{"compound": "HfWSe5", "space_group": "I4mm", "method": "DFT (PBE)", "density ρ [g/cm3]": 4.417, "mean nearest-neighbour distance [Å]": 2.420, "length of lattice vector a [Å]": 6.843, "lattice constant c [Å]": 12.16, "⟨d⟩ from the Se site to its 2 NNs [Å]": 2.482}
{"compound": "Ga2AlSbAs2", "space_group": "P3m1", "method": "DFT (PBEsol)", "density ρ [g/cm3]": 4.913, "mean nearest-neighbour distance [Å]": 2.482, "length of lattice vector a [Å]": 4.114, "lattice constant c [Å]": 10.10, "⟨d⟩ from the Sb site to its 4 NNs [Å]": 2.597}
{"compound": "rutile GeO2", "method": "DFT (PBE)", "density ρ [g/cm3]": 5.928, "mean nearest-neighbour distance [Å]": 1.903, "length of lattice vector a [Å]": 4.488, "lattice constant c [Å]": 2.911, "⟨d⟩ from the Ge site to its 6 NNs [Å]": 1.918, "expt.": "density = 6.239 g/cm³ (tetragonal, 298 K), a = 4.4, c = 2.9 Å (tetragonal)"}
{"compound": "Hf2N2O", "space_group": "I4/mmm", "method": "DFT (PBEsol)", "density ρ [g/cm3]": 7.721, "mean nearest-neighbour distance [Å]": 2.023, "length of lattice vector a [Å]": 3.983, "lattice constant c [Å]": 10.87, "⟨d⟩ from the Hf site to its 4 NNs [Å]": 2.088}
{"compound": "pyrochlore iridate Nd2Ir2O7", "system": "+3% equibiaxial strain in (001)", "method": "DFT (PBE)", "density ρ [g/cm3]": 8.975, "mean nearest-neighbour distance [Å]": 2.110, "minimum first-shell distance around Nd [Å]": 2.278, "longest Nd–X distance (X = first-shell neighbor) [Å]": 2.577, "perpendicular strain ε_⊥ along the (001) normal [%]": -2.925}
{"compound": "Rb2AgSbBr6", "space_group": "Fm-3m", "method": "r2SCAN meta-GGA", "density ρ [g/cm3]": 4.199, "mean nearest-neighbour distance [Å]": 3.022, "length of lattice vector a [Å]": 11.16, "⟨d⟩ from the Rb site to its 12 NNs [Å]": 3.948}
{"compound": "MnFeCo2Ni4", "space_group": "P-4m2", "method": "DFT (PBE)", "density ρ [g/cm3]": 8.536, "mean nearest-neighbour distance [Å]": 2.498, "length of lattice vector a [Å]": 3.576, "lattice constant c [Å]": 7.049, "⟨d⟩ from the Co site to its 12 NNs [Å]": 2.517}
{"compound": "LiTi2Se4", "space_group": "Fd-3m", "method": "DFT (PBEsol)", "density ρ [g/cm3]": 4.766, "mean nearest-neighbour distance [Å]": 2.448, "length of lattice vector a [Å]": 10.53, "⟨d⟩ from the Se site to its 4 NNs [Å]": 2.523}